Simulation summary

We ran TASK on Co12Ag3Pd (P-6m2) and found that its net magnetization is 1.39 Bohr magnetons per atom.

When ScTiCu4Ga2 (P4/mmm, #123) is calculated with rMS-RPBEl, the net magnetization is 0.12 Bohr magnetons per atom.

We ran LDA on UCoP2 (P4/nmm, #129) (+1% uniaxial deformation along [001]) and found that its net magnetization is 0.19 Bohr magnetons per atom.

When UFe4Si4 (I4/m, #87) is calculated with r2SCAN (remark: not the ground state), the net magnetization is 0.22 Bohr magnetons per atom.

We ran r2SCAN on ErAlSi2 (P-3m1) and found that its net magnetization is 0.71 Bohr magnetons per atom.

When Cr4AgZnTe8 (F-43m, #216) is calculated with r2SCAN, the net magnetization is 0.82 Bohr magnetons per atom.

When FeBiO4 (I41/a, #88) (at p = 1.5 GPa) is calculated with LDA, the net magnetization is 0.50 Bohr magnetons per atom.

We ran HSEsol on FeCoPtAu5 (Pmm2, #25) and found that its net magnetization is 0.73 Bohr magnetons per atom.

When SrMoF6 (R-3m, #166) is calculated with MS-B86bl, the net magnetization is 0.25 Bohr magnetons per atom.

When V3SnO8 (P2) (+2.25% biaxial strain in the (100) plane) is calculated with PBEsol+SOC, the net magnetization is 0.25 Bohr magnetons per atom.

We ran SCAN+rVV10 on NiAgF4 (Cmmm, #65) and found that its net magnetization is 0.17 Bohr magnetons per atom.

When HfCr2TiN2 (Pm, #6) (under +0.75% shear between [100] and [010]) is calculated with r2SCAN, the net magnetization is 0.35 Bohr magnetons per atom.

When Nb6Fe7 (R-3m, #166) (at p = 4 GPa) is calculated with r2SCAN, the net magnetization is 0.89 Bohr magnetons per atom.

We ran r2SCAN on Ni6CuGe (P-6m2, #187) (+1% uniaxial deformation along [1-100]) and found that its net magnetization is 0.30 Bohr magnetons per atom.

When VCuO2 (P63/mmc) (on the lattice of ScCuO2) is calculated with HSE06, the net magnetization is 0.50 Bohr magnetons per atom.

When MnCuSn (I4mm, #107) (at p = 8 GPa) is calculated with LDA, the net magnetization is 0.93 Bohr magnetons per atom.